- Si_Ga with added H near the a-Al2O3/a-InGa3Zn2O8 interface, distance from interface 1 into the amorphous InGa3Zn2O8: 2.0 Å: HISS (remark: one site in one model; the glass itself may hold the carrier; the passivant doesn't stay bonded at the defect; includes a wider rearrangement of the stack; its depth differs with its charge; the same calculation in HSE06 missed its lab check) Fermi level above the amorphous InGa3Zn2O8 VBM at which charge states +2 and 0 have equal formation energy 3.60 eV
- W_Ga with added H near the a-HfO2/a-InGa3Zn2O8 interface, distance from interface 1 into the amorphous InGa3Zn2O8: 5.8 Å: DFT-r2SCAN (remark: one site in one model; one charge is only metastable; the glass itself may hold the carrier; includes a wider rearrangement of the stack; the same calculation in HSE06 missed its lab check) Fermi level above the amorphous InGa3Zn2O8 VBM at which charge states +4 and +3 have equal formation energy 1.97 eV